Computed values

compound & system & functional & remark & C_Q(¹⁷O) [MHz] \\
\hline
a-InGaZnO$_{4}$ model prepared by cooling at 270 K/ps & O atom (bonded to 1 In, 1 Ga and 1 Zn; 3.78 Å from the defect) at interstitial H (charge -1; as a hydroxyl; nearest metals Zn at 2.1 Å, Ga at 2.3 Å, Ga at 2.5 Å, In at 2.9 Å and In at 3.2 Å) & HSE06 on r²SCAN geometries & such values missed their lab check; a learned potential made the glass; metals trap two of the electrons, and in HSE06 such forms are almost never as stable as charge +1; includes a lasting rearrangement of the glass & 6.50 \\